Calculated properties

| Formula | Space group | expt. | Method | Calculated density [g/cm^3] | Energy relative to the most stable decomposition products [meV per atom] | Energy of cohesion [eV per atom] |
|---|---|---|---|---|---|---|
| SrSc2O4 | Cmcm | SrSc2O4 (Pnma): density 4.59 g/cm³ | r2SCAN+rVV10 | 4.60 | 33 | 6.78 |